Simulation summary

molybdenum interstitial in amorphous SiO2 (charge state 0, averaged over the lowest-energy site in each cell) was studied in r2SCAN (remark: not checked against measurements; a learned potential made the glass), where its solution energy (against bulk Mo) equals 4.57 eV and its solution energy (against a free Mo atom) equals -1.05 eV.
Within ωB97M-V//PBE0-D3(BJ), the gas-phase reaction SiMe3(iPr) → SiMe3 + iPr is found to have a bond dissociation enthalpy at 298 K of 361.2 kJ/mol, a Gibbs energy of reaction at 298 K and 1 bar of 304 kJ/mol, a Gibbs energy of reaction at 500 K and 1 bar of 264 kJ/mol and a Gibbs energy of reaction at 700 K and 1 bar of 226 kJ/mol.
Within scalar-relativistic LDA, the isolated neutral O–Te diatomic system (classical trajectories on the repulsive branch of the lowest potential curve found, at the stated c.m. energy) (remark: not checked against measurements) is found to have a momentum-transfer cross section (at 100 eV) of 3.10 Å², a momentum-transfer cross section (at 300 eV) of 1.85 Å², a momentum-transfer cross section (at 1000 eV) of 0.907 Å² and a momentum-transfer cross section (at 3000 eV) of 0.414 Å².
Within B3LYP-D4/C-PCM with no outer waters, aqueous-phase [CrF3(H2O)]− (square planar, quintet) is found to have a shortest bond length from Cr to F of 1.931 Å, a longest bond length from Cr to F of 1.942 Å and a bond length from Cr to water of 2.110 Å.
the aqueous cleavage of the Si-O bond of Si(OSiH3)2(SiH3)-OSiH3 (a cluster model of silicon's native oxide) by acid hydrolysis with H3O⁺ (1 M etchant, 3 more waters treated explicitly, associative channel) was studied in ωB97M-V/C-PCM//B3LYP-D4 (remark: this method missed its lab check; probably too high, as the hydronium must stay beside the bond), where its Gibbs energy of the reactant complex relative to the separated reactants (25 °C) equals 50.2 kJ/mol, its Gibbs energy of the intermediate relative to the separated reactants (adduct, 25 °C) equals 94.5 kJ/mol, its Gibbs energy of the second transition state relative to the separated reactants (Si-O breaks and H transfer, 25 °C) equals 97.2 kJ/mol and its Gibbs energy of the product complex relative to the separated reactants (25 °C) equals 67.7 kJ/mol.
Within r2SCAN+rVV10, the reaction HfCpCl3 → Hf(C5H5)Cl2* + Cl* (HfCpCl3 = trichloro(cyclopentadienyl)hafnium) at a full inhibitor layer of aniline (bound by aniline → C6H6N* + ½ H2; 1.9 per nm²) on clean ruthenium (0001) surface (in-plane cell area 1.57 nm²) (remark: not checked against measurements; an unconfirmed saddle; the inhibitors move aside, over an unknown barrier) is found to have a transition-state energy (relative to the separated reactants) of -0.68 eV, an activation barrier (from the adsorbed state) of 1.88 eV and a shift of the transition-state energy by the inhibitor (inhibited less uninhibited surface, each at its best site) of 2.20 eV.
Within ωB97M-V//r2SCAN+rVV10, HfI4 adsorbed on a full inhibitor layer of trimethoxy(propyl)silane (bound by Si(nPr)(OMe)3 + H* → SiC5H13O2* + CH4O; 2.8 per nm²), less one molecule per cell, on amorphous SiO2 with 4.1 OH/nm² (in-plane cell area 1.45 nm²) (remark: not checked against measurements; one patch of a glass that a learned potential made; the slab has a lower form) is found to have a molecular adsorption energy (negative if bound) of -1.67 eV.
Within PBEsol on HSE06 geometries, Be on Si's site in diamond cubic Si in Fd-3m (charge -1, spin 1/2, about C3v symmetry, nucleus: Si with 4 Si at 2.36 to 2.37 Å, 3.93 Å from the atom with the most spin, mean of 3 alike) (remark: probably depends on the cell's size; the isotropic part lacks core polarization) is found to have an isotropic ²⁹Si hyperfine coupling a of -5.84 MHz and an axial ²⁹Si hyperfine coupling b (A∥ = a + 2b) of -3.19 MHz.
An H atom (of a hydroxyl; nearest O at 0.980 and 2.24 Å; its O has In at 2.19 Å (which has 6 O), In at 2.23 Å (6 O), In at 2.40 Å (5 O)) at interstitial H (charge +1; as a hydroxyl; nearest metals In at 2.6 Å, In at 2.6 Å, In at 2.9 Å, In at 3.2 Å and Ga at 3.4 Å) in a-InGaO (In:Ga = 2:1) was studied in LAK on r2SCAN geometries (remark: such values missed their lab check, which had only other elements; a learned potential made the glass), where its quadrupole coupling C_Q of ²H equals 0.258 MHz and its field-gradient asymmetry η equals 0.04.
Within HSE06, a niobium substitutional on silicon in 4H-silicon carbide (2a site, CN = 4 (C), d_avg = 1.88 Å) is found to have a zero phonon line (hole capture at charge 0) of 2.09 eV, a relaxation energy (hole capture at charge 0) of 0.37 eV, a mean phonon energy (hole capture at charge 0) of 86 meV, a lower bound on the Huang Rhys factor (hole capture at charge 0) of 4.3, a classical barrier to nonradiative capture (hole capture at charge 0) of 2.01 eV and an emission peak if radiative (hole capture at charge 0) of 1.72 eV.
Al(CH3)3_ads + MoF6_ads → Al(CH3)3F_ads + MoF5_ads over Mo(110) was studied in RPBE//rev-vdW-DF2 (remark: this method puts whole depositions too far uphill; an adsorbed state has a lower form, perhaps behind a barrier), where its reaction energy (each species adsorbed separately) equals -1.65 eV.
Within r2SCAN on r2SCAN+rVV10 geometries, a Mo atom (in HMoO3; bonded to 3 O, and to O of the surface) of the adsorbed product of the step O-MoO2Cl* + H2O → O-MoO2(OH)* + HCl (earlier: MoO2Cl2 binds at O-H and loses Cl as HCl) on amorphous InGaZnO4 with 6.9 OH groups/nm² (coverage 0.86 × 10¹⁴ cm⁻²) (remark: one small patch, and a learned potential made the glass; the surface is metastable, as it has a lower form; the product may have lower forms; less sure, as electrons probably drifted into a level that the hole pulls down) is found to have a Bader charge of Mo (with the core hole, counting its charge) of 2.36 e and an adsorbate's gain of Bader electrons with the core hole (which overstates the charge transfer) of 0.61.
Tricarbonyl(trimethylenemethane)ruthenium adsorbed on a full inhibitor layer of 3-hexyne (bound by hexyne → C6H9* + ½ H2; 3.4 per nm²) on clean cobalt (0001) surface (in-plane cell area 1.47 nm²) was studied in rev-vdW-DF2//r2SCAN+rVV10 (remark: not checked against measurements), where its molecular adsorption energy (negative if bound) equals -0.41 eV.
A C atom (in C5H13AlO; bonded to H, O and 2 C) of reacted AlMe2(OiPr) (inserted into a surface Ge-Si bond) on H/Si0.5Ge0.5(100)-(2×1) with two H per dimer, one on each atom (coverage 0.82 × 10¹⁴ cm⁻²) was studied in PBEsol ΔSCF on r2SCAN+rVV10 geometries (remark: not checked against measurements; one random arrangement of the alloy; other products may be lower; less sure, as electrons probably drifted into a level that the hole pulls down), where its core-level C 1s binding-energy shift (relative to C bonded to H, O and 2 C in gaseous AlMe2(OiPr)) equals -0.19 eV.
gaseous Mo(C2H4)(CO) (name: carbonyl(ethylene)molybdenum) was studied in r2SCAN-D4//ωB97X-D3(BJ) (remark: not checked against measurements; a ground state's spin is unsure), where its vertical ionization energy equals 7.38 eV, its adiabatic ionization energy equals 6.80 eV, its vertical electron affinity equals 0.61 eV, its adiabatic electron affinity equals 0.86 eV and its anion vertical detachment energy equals 1.19 eV.
Within transition-state theory on r2SCAN+rVV10, bis(ethylcyclopentadienyl)ruthenium adsorbed on a full inhibitor layer of butyltrihydroxysilane (bound by Si(nBu)(OH)3 + NH2* → SiC4H11O3* + NH3; 3.4 per nm²) on a-Si3N4 with an areal density of 4.3 per nm² for NH2 and 4.3 per nm² for NH (in-plane cell area 1.16 nm²) (remark: not checked against measurements; one patch of a glass that a learned potential made; the slab has a lower form; with estimated vibrations) is found to have a Arrhenius activation energy of molecular desorption (250 °C) of 0.84 eV, a log10 of the prefactor of molecular desorption in s⁻¹ (250 °C) of 18.2, a log10 of the rate constant of molecular desorption in s⁻¹ (150 °C) of 8.2, a log10 of the rate constant of molecular desorption in s⁻¹ (250 °C) of 10.1 and a log10 of the rate constant of molecular desorption in s⁻¹ (350 °C) of 11.4.